amorphous Si44B30C18H8 at 2.402 g/cm³; r2SCAN+rVV10 (remark: a learned potential made the glass); Young's modulus 156.950 GPa; mean bond length 1.995 Å; formation energy 0.302 eV/atom; pressure -1.080 GPa